Computed values

Q: What does r2SCAN give for AgIrS2 (R-3m)?
A: The heat of formation is -0.40 eV per atom.

Task: estimate the r2SCAN+rVV10 result for aluminum arsenide.
Answer: heat of formation -0.61 eV per atom
When it is measured, the formation enthalpy is -116.3 kJ/mol (cubic, 298 K).

Task: estimate the r2SCAN result for SrB2S4 (P2_1/c).
Answer: heat of formation -1.10 eV per atom

Task: estimate the r2SCAN result for GdNi2Sn (Fm-3m).
Answer: heat of formation -0.39 eV per atom